[r²SCAN] GaAlAs2Sb4 [Cm]: average of the 4 shortest interatomic distances from the As site = 2.767 angstrom
[HSE] Cd3AsClI2 [Pm, #6]: average of the 4 shortest interatomic distances from the As site = 2.571 angstrom
[r²SCAN] In3AlP3As [Cm]: average of the 4 shortest interatomic distances from the As site = 2.597 angstrom
[r²SCAN] AlGa3N3As [Cm, #8]: average of the 4 shortest interatomic distances from the As site = 2.284 angstrom
[r²SCAN] GaAl3As4 [Cm, #8]: average of the 4 shortest interatomic distances from the As site = 2.458 angstrom
[GGA-PBEsol] Cd3AsBr2Cl [Pm]: average of the 4 shortest interatomic distances from the As site = 2.536 angstrom
[r²SCAN] BaHfAs2O8 [C2/m, #12]: average of the 4 shortest interatomic distances from the As site = 1.684 angstrom
[r²SCAN] MgGeAs2O8 [C2/m, #12]: average of the 4 shortest interatomic distances from the As site = 1.694 angstrom
[r²SCAN] In2AsAlSb4 [Pm, #6]: average of the 4 shortest interatomic distances from the As site = 2.833 angstrom
[r²SCAN] Mg4InGaAs2N8 [Pm, #6]: average of the 4 shortest interatomic distances from the As site = 1.808 angstrom
[r²SCAN] bismuth arsenate [Pbcn, #60] (remark: doubtful: two programs disagree under PBEsol): average of the 4 shortest interatomic distances from the As site = 1.699 angstrom
[HSE] In3Al3P5As [Cm, #8]: average of the 4 shortest interatomic distances from the As site = 2.497 angstrom